First-principles data

Formula	Space group	System	Functional	Remark	Result
ZrGeO4	P4/nbm	-	vdW-DF-cx	doubtful	hole eff. mass (directional harmonic avg.) 2.496 m0
Ba₂O₆SnTi	P4/mmm	+2% biaxial strain parallel to (001)	r2SCANh	-	calculated band-gap energy 2.99 eV
WGeO4	Cmmm	-	PET-MAD-S 1.6 (machine-learned potential)	-	volume 10.2 Å³/atom
Al₂GaInO₆	R3	-	GW (G₀W₀@PBE)	-	calculated band-gap energy 4.80 eV
MgO₆Zn₅	R3	+3% biaxial strain parallel to (101̄0)	DFT (PBEsol)	-	hole eff. mass (directional harmonic avg.) 0.527 m0; strain energy 12.43 meV per atom; mean in-plane stress σ_∥ (positive = tensile) 5.905 GPa
Sc3AlB2N6	Cm	-	DFT (PBE)	doubtful	hole eff. mass (directional harmonic avg.) 2.525 m0
Nb₂PtRu	P4/mmm	-	MACE-MPA-0 (machine-learned potential)	-	lowest ω_opt(Γ) (< 0 if imaginary) 70.38 cm-1
AlCu	P4/nmm	-	rSCAN	-	N(E) within ~0.2 eV of E_F 0.226 states/eV per atom; average electron speed at the Fermi level 9.195 10⁵ m/s